{"compound": "CrB-type YSi", "space_group": "Cmcm", "method": "OFR2", "electronic density of states near the Fermi level (within about 0.2 eV) [states/eV per atom]": 0.507, "average Fermi velocity [10⁵ m/s]": 4.497}
{"compound": "LaPtGe₂As", "space_group": "I4mm, no. 107", "method": "r2SCAN+SOC", "electronic density of states near the Fermi level (within about 0.2 eV) [states/eV per atom]": 0.297}
{"compound": "YFe2S3", "space_group": "P-3m1", "method": "TM", "remark": "not the ground state", "electronic density of states near the Fermi level (within about 0.2 eV) [states/eV per atom]": 0.562, "near-E_F spin polarization [%]": -82.73, "largest atomic spin magnetic moment [Bohr magnetons]": 3.132}
{"compound": "NbPt", "space_group": "P4/mmm, no. 123", "method": "LDA", "electronic density of states near the Fermi level (within about 0.2 eV) [states/eV per atom]": 0.606, "average Fermi velocity [10⁵ m/s]": 6.110}
{"compound": "MgRh2In", "space_group": "Fm-3m", "method": "N12", "electronic density of states near the Fermi level (within about 0.2 eV) [states/eV per atom]": 0.344, "average Fermi velocity [10⁵ m/s]": 6.681}
{"compound": "AuPd2Sn", "space_group": "P4/mmm", "method": "N12", "remark": "doubtful: it relaxed to a cell whose proportions differ from the given one's by over 8%", "electronic density of states near the Fermi level (within about 0.2 eV) [states/eV per atom]": 0.525, "average Fermi velocity [10⁵ m/s]": 4.894, "Drude plasma energy ħω_p averaged over directions [eV]": 5.243, "bare in-plane plasma frequency ω_p,ab [eV]": 5.399, "c-axis unscreened plasma energy [eV]": 4.915, "ρ_0λ averaged over transport directions [10⁻¹⁶ Ω m²]": 11.15}
{"compound": "Y₄SiSeS₂", "space_group": "P2/m, no. 10", "method": "optB88-vdW", "electronic density of states near the Fermi level (within about 0.2 eV) [states/eV per atom]": 0.339}
{"compound": "HfTi3CN3", "space_group": "Pm-3m", "system": "on the lattice of HfZr3CN3", "method": "LDA", "electronic density of states near the Fermi level (within about 0.2 eV) [states/eV per atom]": 0.424}
{"compound": "LaIn₂Ge₂", "space_group": "P-3m1, no. 164", "method": "r²SCAN", "electronic density of states near the Fermi level (within about 0.2 eV) [states/eV per atom]": 0.380, "Drude plasma energy ħω_p averaged over directions [eV]": 3.619, "bare in-plane plasma frequency ω_p,ab [eV]": 4.312, "c-axis unscreened plasma energy [eV]": 1.456, "ρ_0λ averaged over transport directions [10⁻¹⁶ Ω m²]": 24.24, "product of resistivity and electron mean free path in the ab plane [10⁻¹⁶ Ω m²]": 17.65}
{"compound": "Mo3Ag2Cu3", "space_group": "Amm2", "method": "r²SCAN", "electronic density of states near the Fermi level (within about 0.2 eV) [states/eV per atom]": 0.506}
{"compound": "SrZn2SiAs", "space_group": "I4mm", "method": "HSE12s", "electronic density of states near the Fermi level (within about 0.2 eV) [states/eV per atom]": 0.347}
{"compound": "AuAg₃", "space_group": "I4/mmm, no. 139", "system": "-3% (001) biaxial strain", "method": "HSE06", "electronic density of states near the Fermi level (within about 0.2 eV) [states/eV per atom]": 0.222, "average Fermi velocity [10⁵ m/s]": 15.12, "strain energy per atom [meV/atom]": 10.79, "mean in-plane stress σ_∥ (positive = tensile) [GPa]": -3.632}
{"compound": "tin ditelluride (SnTe₂)", "space_group": "I4/mmm, no. 139", "method": "TM", "electronic density of states near the Fermi level (within about 0.2 eV) [states/eV per atom]": 0.634}
{"compound": "CuGeAsTe", "space_group": "R3m, no. 160", "method": "r²SCAN", "electronic density of states near the Fermi level (within about 0.2 eV) [states/eV per atom]": 0.266, "average Fermi velocity [10⁵ m/s]": 4.420}
{"compound": "Mo₂SiGe₃", "space_group": "Cm, no. 8", "method": "r²SCAN", "remark": "doubtful: the average over energy may be far from the value at the Fermi level itself, and can even change the other way", "electronic density of states near the Fermi level (within about 0.2 eV) [states/eV per atom]": 0.114}
{"compound": "ScSnO₂", "space_group": "R-3m, no. 166", "system": "with the lattice vectors of InSnO₂", "method": "r²SCAN", "electronic density of states near the Fermi level (within about 0.2 eV) [states/eV per atom]": 0.106, "Drude plasma energy ħω_p averaged over directions [eV]": 5.672, "bare in-plane plasma frequency ω_p,ab [eV]": 6.903, "c-axis unscreened plasma energy [eV]": 1.096, "ρ_0λ averaged over transport directions [10⁻¹⁶ Ω m²]": 20.18, "product of resistivity and electron mean free path in the ab plane [10⁻¹⁶ Ω m²]": 13.63}